First-principles data

triclinic Ba5Bi2P (P-1)
functional: MS1
DOS within ~0.4 eV of EF: 0.554 states/eV per atom